Calculations on an O atom (bonded to 2 In, 1 Ga and 1 Zn; 3.68 Å from the defect) at interstitial H (charge -1; as H on metal; nearest metals Zn at 1.7 Å, Ga at 1.9 Å, In at 3.0 Å, In at 3.3 Å and Zn at 3.4 Å) in glassy InGaZnO4 with HSE06 on r2SCAN geometries (remark: such values missed their lab check; a learned potential made the glass; usually not the lowest form at this charge) yield a nuclear quadrupole coupling constant C_Q of ¹⁷O of 3.41 MHz.